* YPt3(100) (Pm-3m) deposited on Ge2As2Te5(0001) (P-3m1): r²SCAN+rVV10 shortest nearest-neighbor distance across the interface 2.57 Å, interface dipole (ID) 0.823 eV
* Ca3GeO(110) (Imma) deposited on MoS2(0001) (P6_3/mmc): r²SCAN+rVV10 W_sep 0.791 J m⁻², shortest nearest-neighbor distance across the interface 2.51 Å, interface dipole (ID) -1.87 eV